Simulation summary

amorphous SiO$_2$ slab bearing 4.1 OH per square nanometer of surface, band of the bend of CH bonded to two C (mixed with the C-C stretch of CH bonded to two C; the 2nd highest in wavenumber of 6 such; one mode per cell) at the reacting site after the step O-H* + SiPh(OMe)3 → O-SiPh(OMe)2* + MeOH, cell area 1.5 nm²
functional: rev-vdW-DF2
remark: not checked against measurements; one small patch, and a learned potential made the glass; the product may have lower forms
infrared intensity (per cell, field normal to the surface): 1.5 km/mol

amorphous InGaZnO4 of low density (5.53 g/cm³), H on metal at an O vacancy holding one H (charge -1; with two electrons trapped on metals)
functional: LAK on r²SCAN geometries
remark: such values missed their lab check, which had only other elements; a learned potential made the glass; some sites may ionize in a larger cell; some sites aren't minima in HSE06; some sites include a lasting rearrangement of the glass; most sites are probably less stable than at charge +1
size of the quadrupole coupling C_Q of ²H (mean over 24 sites): 0.068 MHz
size of the quadrupole coupling C_Q of ²H (lowest of 24 sites): 0.024 MHz
size of the quadrupole coupling C_Q of ²H (highest of 24 sites): 0.093 MHz
scatter (1σ) of the size of the quadrupole coupling C_Q of ²H (over 24 sites): 0.016 MHz
size of the quadrupole coupling C_Q of ²H (mean over the 5 sites where it's bonded to 1 Ga): 0.076 MHz
size of the quadrupole coupling C_Q of ²H (mean over the 6 sites where it's bonded to 1 Ga and 1 Zn): 0.075 MHz